DFT results

## Bi<sub>2</sub>Sb<sub>2</sub>S<sub>3</sub>Te<sub>3</sub> (space group Cm, #8), neutral vacancy on the Bi sublattice (VBi) (next to 4 S and 1 Te), 30-atom cell
PBE+D3(BJ) results
average displacement of first-nearest-neighbor atoms away from the defect site: 0.177 angstrom
maximum atomic displacement in the host lattice: 0.454 angstrom

## MgZnSiO4 (space group Imma)
AM05 results
formation enthalpy: -2.44 eV per atom